Calculated properties

With GGA-PBEsol, we obtain for Ti3Si4C7 (R3m) an elastic stiffness coefficient c13 of 97.28 GPa, an elastic stiffness coefficient c33 of 402.8 GPa, an elastic stiffness coefficient c44 of 10.61 GPa and a Poisson's ratio (Voigt–Reuss–Hill average) of 0.374.
With r²SCAN, we obtain for CoPd4Ni3 (#156) an elastic stiffness coefficient c13 of 125.0 GPa, an elastic stiffness coefficient c33 of 304.8 GPa, an elastic stiffness coefficient c44 of 46.89 GPa, a largest local spin magnetic moment μ_spin of 2.149 Bohr magnetons, a Poisson's ratio (Voigt–Reuss–Hill average) of 0.349 and a longitudinal wave velocity of the polycrystalline aggregate of 5.058 km s⁻¹.
Calculations on ScHfP2 (#166) with GGA-PBEsol yield an elastic stiffness coefficient c13 of 90.01 GPa, an elastic stiffness coefficient c33 of 199.0 GPa, an elastic stiffness coefficient c44 of 108.5 GPa, a Poisson's ratio (Voigt–Reuss–Hill average) of 0.239, a longitudinal wave velocity of the polycrystalline aggregate of 5.905 km s⁻¹ and an aggregate shear-wave velocity VS of 3.458 km s⁻¹.
With GGA-PBEsol, we obtain for trigonal K2SiH6 an elastic stiffness coefficient c13 of 7.61 GPa, an elastic stiffness coefficient c33 of 30.05 GPa, an elastic stiffness coefficient c44 of 10.64 GPa, a Poisson's ratio (Voigt–Reuss–Hill average) of 0.219, a longitudinal wave velocity of the polycrystalline aggregate of 4.798 km s⁻¹ and an aggregate shear-wave velocity VS of 2.877 km s⁻¹.
Calculations on Ti3VTe8 (#166) with rVV10 yield an elastic stiffness coefficient c13 of 17.70 GPa, an elastic stiffness coefficient c33 of 38.60 GPa, an elastic stiffness coefficient c44 of 5.91 GPa, a largest local spin magnetic moment μ_spin of 1.429 Bohr magnetons and a Poisson's ratio (Voigt–Reuss–Hill average) of 0.321.
With GGA-PBEsol, we obtain for YRuZn2 (#139) an elastic stiffness coefficient c13 of 98.59 GPa, an elastic stiffness coefficient c33 of 149.5 GPa, an elastic stiffness coefficient c44 of 56.75 GPa, a Poisson's ratio (Voigt–Reuss–Hill average) of 0.369, a longitudinal wave velocity of the polycrystalline aggregate of 4.519 km s⁻¹ and an aggregate shear-wave velocity VS of 2.057 km s⁻¹.
Calculations on MoFe2Pt3 (P4/mmm) with GGA-PBEsol yield an elastic stiffness coefficient c13 of 180.0 GPa, an elastic stiffness coefficient c33 of 375.9 GPa, an elastic stiffness coefficient c44 of 145.6 GPa, a largest local spin magnetic moment μ_spin of 2.931 Bohr magnetons, a Poisson's ratio (Voigt–Reuss–Hill average) of 0.279 and a longitudinal wave velocity of the polycrystalline aggregate of 5.163 km s⁻¹.
With GGA-PBEsol, we obtain for Ti2NbPd (#123) an elastic stiffness coefficient c13 of 116.4 GPa, an elastic stiffness coefficient c33 of 226.2 GPa, an elastic stiffness coefficient c44 of 68.35 GPa, a Poisson's ratio (Voigt–Reuss–Hill average) of 0.345, a longitudinal wave velocity of the polycrystalline aggregate of 5.479 km s⁻¹ and an aggregate shear-wave velocity VS of 2.666 km s⁻¹.
With HSE12, we obtain for CaIn2As2O7 (#155) an elastic stiffness coefficient c13 of 29.90 GPa, an elastic stiffness coefficient c33 of 60.44 GPa, an elastic stiffness coefficient c44 of 7.82 GPa and a Poisson's ratio (Voigt–Reuss–Hill average) of 0.386.
Calculations on MoCo2Al (#123) with GGA-PBEsol yield an elastic stiffness coefficient c13 of 169.8 GPa, an elastic stiffness coefficient c33 of 347.7 GPa, an elastic stiffness coefficient c44 of 178.5 GPa, a Poisson's ratio (Voigt–Reuss–Hill average) of 0.254, a longitudinal wave velocity of the polycrystalline aggregate of 7.066 km s⁻¹ and an aggregate shear-wave velocity VS of 4.056 km s⁻¹.
With GGA-PBEsol, we obtain for Ca4NiO6 (#167) an elastic stiffness coefficient c13 of 70.00 GPa, an elastic stiffness coefficient c33 of 255.1 GPa, an elastic stiffness coefficient c44 of 68.16 GPa and a Poisson's ratio (Voigt–Reuss–Hill average) of 0.266.
With GGA-PBEsol, we obtain for Ti4CrAlN2 (#187) an elastic stiffness coefficient c13 of 70.92 GPa, an elastic stiffness coefficient c33 of 308.0 GPa, an elastic stiffness coefficient c44 of 68.41 GPa, a largest local spin magnetic moment μ_spin of 2.166 Bohr magnetons, a Poisson's ratio (Voigt–Reuss–Hill average) of 0.255 and a longitudinal wave velocity of the polycrystalline aggregate of 7.510 km s⁻¹.